First-principles data

PBEsol+D3(BJ) run on ordered CdS₀.₆Se₀.₄ (space group Imm2) (remark: doubtful: it includes the strain energy of another functional's geometry) finished: formation energy = -0.56 eV/atom
r2SCAN+rVV10 run on YTiGe (space group I4/mmm) (remark: doubtful: it includes the strain energy of another functional's geometry) finished: formation energy = -0.85 eV/atom
WC run on MgZnSe2 (space group Cmmm) finished: formation energy = -0.88 eV/atom
r2SCAN run on potassium lithium hafnium selenide K₂Li₂HfSe₄ (space group C2/m) finished: formation energy = -1.53 eV/atom
PBEsol run on AlNbCN (space group P3m1) finished: formation energy = -0.46 eV/atom
r2SCAN run on ordered Zr₀.₂₅Ti₀.₇₅MoGe (space group Pm) finished: formation energy = -0.54 eV/atom
SevenNet-l3i5+D3(BJ) (machine-learned potential) run on SnP₂O₆F₂ (space group P3̄), freestanding sheet, 1 monolayer finished: formation energy = -2.20 eV/atom
r2SCAN+SOC run on CaAuCuGe2 (space group I-4m2) (remark: doubtful: it includes the strain energy of another functional's geometry) finished: formation energy = -0.44 eV/atom